Calculated properties

At the r²SCAN level, LaTeO3F in P-1, triclinic (+0.5% uniaxial strain along [100]) (remark: without LO-TO splitting) shows a highest phonon wavenumber at q = 0 (without LO–TO splitting) of 788 cm⁻¹.